tetragonal AgFeRh4Al2 in #123
functional: r2SCAN+rVV10
electronic density of states near the Fermi level (within about 0.2 eV): 0.411 states/eV per atom
spin polarisation of the electronic states near the Fermi level: -25.95 %
largest local magnetic moment (spin contribution): 3.446 μB

monoclinic Ge2PN3 in #4
functional: PBEsol
direction-averaged hole mass m_h (harmonic mean): 0.525 mₑ
median ħω of optical transitions: 4.088 eV

monoclinic Pt4SiGe3 in #6
functional: PBEsol
calculated E_g: 0.00 eV

orthorhombic MnFePtNi in #47, at p = 3 GPa
functional: BLYP
total magnetic moment per atom: 0.00 μB per atom

orthorhombic TlGaTe2 in #40
functional: WC
calculated minimum direct band gap: 0.750 eV

tetragonal Ca3Y in #129
functional: PBEsol
electronic density of states near the Fermi level (within about 0.2 eV): 1.353 states/eV per atom

Be2Zn5S7 in R3m
functional: PET-OMAD-S (machine-learned potential)
heat of formation: -0.87 eV per atom

Ca2AlNbO6 in Fm-3m
functional: BEEF-vdW
remark: doubtful
direction-averaged hole mass m_h (harmonic mean): 1.217 mₑ

Ac2SeTeH2 in P-3m1, on the lattice of Ac2SeTeF2
functional: HSE06+BSE
RI at 589 nm (incl. excitons): 2.955

orthorhombic ZrTaNb6 in #38
functional: optB86b-vdW
electronic density of states near the Fermi level (within about 0.2 eV): 1.578 states/eV per atom

orthorhombic ErSBr in #59
functional: HSE06+D3(BJ)
total magnetic moment per atom: 1.00 μB per atom

cubic AuCu in #221, (001) plane strained biaxially by +1.2%
functional: HSE06
calculated E_g: 0.00 eV

NbS3-I in #2, +4.5% [100]/[010] shear strain
functional: HSE06+D3
average nearest-neighbour interatomic distance: 2.230 Å
minimum distance from Nb to its nearest neighbors: 2.432 Å
d_max from Nb to its first coordination shell: 2.657 Å

orthorhombic CrCu3 in #59, (001) plane strained biaxially by -1%
functional: PBEsol
unit cell dimension a: 4.148 Å
lattice parameter b: 5.183 Å
cell length c: 4.462 Å
calculated density: 8.400 g cm⁻³
average nearest-neighbour interatomic distance: 2.530 Å
minimum distance from Cu to its nearest neighbors: 2.525 Å

monoclinic GeIBr2 in #12
functional: rev-vdW-DF2
remark: doubtful
electron effective mass: 1.05 mₑ

trigonal InBPSb in #156, -2.4% [1-100] uniaxial strain
functional: MACE-MPA-0 (machine-learned potential)
average volume per atom: 22.2 Å3/atom

Cs2TlAlCl6 in Fm-3m, +1.5% biaxial strain in the (111) plane, other dimensions held
functional: GLLB-SC
calculated minimum direct band gap: 6.819 eV

hexagonal Ti4ZrC2Se in #187
functional: PET-MAD-S 1.6 (machine-learned potential)
average volume per atom: 14.7 Å3/atom

trigonal Si5Ge6C in #156, +0.75% [0001] uniaxial strain
functional: SOGGA
average volume per atom: 19.7 Å3/atom

orthorhombic K2BaIrO5 in #71, (001) plane strained biaxially by -0.5%
functional: r²SCAN
d_max from Ir to its first coordination shell: 1.949 Å
strain along the (001) plane normal: 0.252 %

tetragonal V4CrTe4 in #87
functional: PET-OMat-S (machine-learned potential)
average volume per atom: 20.3 Å3/atom

orthorhombic GaBSbAs in #25
functional: r²SCAN
average volume per atom: 20.6 Å3/atom

monoclinic Co2PdPt2 in #12
functional: PBEsol
calculated density: 15.39 g cm⁻³
average nearest-neighbour interatomic distance: 2.565 Å
unit cell dimension a: 8.797 Å
lattice parameter b: 2.676 Å
cell length c: 6.520 Å
β (conventional cell): 120.3 °

TaIrNi2 in P4/mmm, on the lattice of TaCoNi2
functional: r2SCAN+SOC
electronic density of states near the Fermi level (within about 0.2 eV): 0.253 states/eV per atom
largest local magnetic moment (spin contribution): 0.002 μB

monoclinic Al5Ga3P6Sb2 in #8
functional: PBEsol
average volume per atom: 22.3 Å3/atom

rhombohedral AgGaS2 in #166, +0.75% [11-20]/[1-100] shear strain
functional: PBEsol
remark: doubtful
electron effective mass: 0.30 mₑ

rhombohedral NaLi2CrF6 in #148
functional: SevenNet-l3i5 (machine-learned potential)
bulk modulus K: 52 GPa

Ti2Mo2AgCu5 in P4mm
functional: PBEsol
electronic density of states near the Fermi level (within about 0.2 eV): 0.539 states/eV per atom
spin polarisation of the electronic states near the Fermi level: -2.52 %
largest local magnetic moment (spin contribution): 0.187 μB

As4Se3 in R-3m
functional: HSE06+D3(BJ)
remark: doubtful: it includes the strain energy of another functional's geometry
heat of formation: -0.05 eV per atom

tetragonal Nb2Ir3 in #139
functional: PBEsol
average volume per atom: 15.8 Å3/atom

rhombohedral FeZnPb2O6 in #146
functional: AM05
electronic density of states near the Fermi level (within about 0.2 eV): 0.276 states/eV per atom
spin polarisation of the electronic states near the Fermi level: -22.44 %
largest local magnetic moment (spin contribution): 3.708 μB

GaAl3PSb3 in R3m
functional: MS2
electronic density of states near the Fermi level (within about 0.2 eV): 0.029 states/eV per atom